Computed values

We ran r2SCAN+U (on a learned potential's structures, which DFT didn't relax again where its forces were small, with any size correction from that potential's own relaxations) on Ge2MoO6 (space group C2/c, monoclinic) (remark: here with no correction for the supercell's size) and found that its hydrogen interstitial migration energy for three-dimensional diffusion is 0.74 eV. We ran r2SCAN (on a learned potential's structures, which DFT didn't relax again where its forces were small, with any size correction from that potential's own relaxations) on Ac4FeAl3O12 (space group Im-3m, cubic) (ion: H, by: interstitial, directions: 3) (remark: here with no correction for the supercell's size) and found that its hydrogen interstitial migration energy for three-dimensional diffusion is 0.24 eV. When scheelite-type LuVO4 (ion: H, by: interstitial, directions: 3) is calculated with r2SCAN+U (on a learned potential's structures, which DFT didn't relax again where its forces were small, with any size correction from that potential's own relaxations), the hydrogen interstitial migration energy for three-dimensional diffusion is 0.58 eV. We ran r2SCAN (on a learned potential's structures, which DFT didn't relax again where its forces were small, with any size correction from that potential's own relaxations) on SrSc2O4 (space group Pnma, orthorhombic) and found that its hydrogen interstitial migration energy for three-dimensional diffusion is 1 eV.